Calculated properties

magnesium zinc silicide (MgZnSi) [P63/mmc] by DFT (PBEsol) => elastic constant C33 56.54 GPa, elastic constant C44 17.50 GPa, Poisson's ratio (Hill average) 0.315, longitudinal speed of sound in a polycrystal 5.137 km/s, transverse speed of sound in a polycrystal 2.668 km/s, elastic Debye temperature 342.3 K
barium digermanide [P6/mmm] by DFT-LDA => elastic constant C33 72.44 GPa, elastic constant C44 36.72 GPa, Poisson's ratio (Hill average) 0.346
Sc2In3YN6 [P3m1] by N12 => elastic constant C33 345.7 GPa, elastic constant C44 86.02 GPa, Poisson's ratio (Hill average) 0.265, longitudinal speed of sound in a polycrystal 6.864 km/s, transverse speed of sound in a polycrystal 3.882 km/s, elastic Debye temperature 558.2 K
GdAgOS [P4/nmm] by HSE06 hybrid DFT => elastic constant C33 107.4 GPa, elastic constant C44 22.24 GPa, largest spin moment on one atom 6.934 μB, Poisson's ratio (Hill average) 0.312, longitudinal speed of sound in a polycrystal 4.197 km/s, transverse speed of sound in a polycrystal 2.194 km/s
B2PSb [I-42d] by DFT (PBEsol) => elastic constant C33 252.3 GPa, elastic constant C44 141.9 GPa, Poisson's ratio (Hill average) 0.161, Vickers hardness (empirical estimate) 17.89 GPa, longitudinal speed of sound in a polycrystal 7.625 km/s, transverse speed of sound in a polycrystal 4.845 km/s
hafnium tantalum vanadium germanide (HfTaV2Ge2) [P4mm] by DFT (PBEsol) => elastic constant C33 358.2 GPa, elastic constant C44 80.94 GPa, Poisson's ratio (Hill average) 0.347
intermetallic NbAuGa [P63/mmc] by r2SCAN meta-GGA => elastic constant C33 248.1 GPa, elastic constant C44 71.40 GPa, Poisson's ratio (Hill average) 0.321, longitudinal speed of sound in a polycrystal 4.715 km/s, transverse speed of sound in a polycrystal 2.421 km/s, elastic Debye temperature 315.9 K
RhPd3Cu4 [I4/mmm] by DFT (PBEsol) => elastic constant C33 198.6 GPa, elastic constant C44 106.5 GPa, Poisson's ratio (Hill average) 0.412, longitudinal speed of sound in a polycrystal 4.708 km/s, transverse speed of sound in a polycrystal 1.823 km/s, elastic Debye temperature 262.5 K
intermetallic Nb8Cu [I4/mmm] by DFT (PBEsol) => elastic constant C33 257.7 GPa, elastic constant C44 44.21 GPa, Poisson's ratio (Hill average) 0.406, longitudinal speed of sound in a polycrystal 5.130 km/s, transverse speed of sound in a polycrystal 2.037 km/s, elastic Debye temperature 267.5 K
intermetallic Lu4ZrAg5 [P4/mmm], on the lattice of Sc4ZrAg5 by DFT (PBEsol) => elastic constant C33 151.1 GPa, elastic constant C44 61.29 GPa, Poisson's ratio (Hill average) 0.365, longitudinal speed of sound in a polycrystal 3.982 km/s, transverse speed of sound in a polycrystal 1.834 km/s, elastic Debye temperature 229.2 K
tantalum diselenide [R-3m] by r2SCAN+D3(BJ) => elastic constant C33 50.59 GPa, elastic constant C44 10.80 GPa, Poisson's ratio (Hill average) 0.237
Sr2Pd3ZnGa4 [P-4m2], on the lattice of Sr2Au3ZnGa4 by r2SCAN meta-GGA => elastic constant C33 81.65 GPa, elastic constant C44 22.41 GPa, Poisson's ratio (Hill average) 0.362, longitudinal speed of sound in a polycrystal 3.618 km/s, transverse speed of sound in a polycrystal 1.681 km/s, elastic Debye temperature 204.1 K